Simulation summary

| Compound | Symmetry | System | Functional | Volume [Å3/atom] |
|---|---|---|---|---|
| monoclinic Ga3GeMg6Si2 | #5 | -0.8% biaxial strain parallel to (001) | r²SCAN+SOC | 19 |